Computed values

barium palladium hydride Ba2PdH4 [Pnma, No. 62] / DFT (r2SCAN) / electron mass (along a): 0.73 m_e / electron mass (along c): 0.91 m_e / electron mass (along b): 1.4 m_e
indium sesquitelluride (In2Te3) [Cc, No. 9] / r²SCAN+rVV10 / electron mass (normal to the ab plane): 0.12 m_e / electron mass (along a): 0.15 m_e / electron mass (along b): 0.17 m_e [observed: In2Te3 (F-43m): electron mass = 0.7 m_e (300 K)]
Fr2NbSCl5 [I4mm, No. 107] / r²SCAN+rVV10 / electron mass (in the ab plane): 1.9 m_e / electron mass (along c): 9.7 m_e
mercury cadmium selenide HgCd4Se5 [P3m1, No. 156] / r²SCAN+rVV10 / electron mass (in the ab plane): 0.068 m_e / electron mass (along c): 0.10 m_e
lanthanum titanium fluoride LaTiF6 [Immm, No. 71] / r²SCAN+U / electron mass (along b): 3.5 m_e / electron mass (along a): 5.1 m_e / electron mass (along c): 14 m_e
CaNi(AsO4)(OH) [P212121, No. 19] / r²SCAN+U / electron mass (along c): 0.48 m_e / electron mass (along a): 0.48 m_e / electron mass (along b): 0.54 m_e
barium silver mercury oxide BaAg2Hg2O4 [P4/nbm, No. 125] / DFT (r2SCAN) / electron mass (in the ab plane): 0.35 m_e / electron mass (along c): 0.33 m_e
C12H16F4O4 [P-1, No. 2] / r²SCAN+rVV10 / electron mass (at 15° from [111]): 2.1 m_e / electron mass (at 14° from [1−11]): 5.1 m_e
cesium cerium telluride CsCeTe2 [P63/mmc, No. 194] / r²SCAN+rVV10 / electron mass (in the ab plane): 13 m_e
Rb2Pm2HfTe6 [C2/m] / r²SCAN+rVV10 / electron mass (along b): 0.34 m_e / electron mass (normal to the bc plane): 0.75 m_e / electron mass (along c): 1.8 m_e
Ca3C3Se [Cmmm, No. 65] / DFT (r2SCAN) / electron mass (along b): 0.22 m_e / electron mass (along c): 0.81 m_e / electron mass (along a): 1.3 m_e
copper chromium selenide Cu2CrSe4 [I-42m, No. 121] / r²SCAN+rVV10 / electron mass (in the ab plane): 1.7 m_e / electron mass (along c): 1.8 m_e